Simulation summary

With DD-PBE0 + transition-state theory with r2SCAN prefactors, we obtain for O-site vacancy in 1:2 In:Zn amorphous oxide (cation atomic ratio) (remark: a learned potential made the glass; not checked against measurements) a standard deviation among samples of the activation energy of the defect diffusivity D, charge +2, 100 to 400 °C of 0.15 eV.

Calculations on oxygen vacancy in amorphous In–Ga–Zn–O (In:Ga:Zn = 5:1:3) with HSE06 + transition-state theory with r2SCAN prefactors (remark: a learned potential made the glass; not checked against measurements) yield a standard deviation among samples of the activation energy of the defect diffusivity D, charge +2, 100 to 400 °C of 0.20 eV.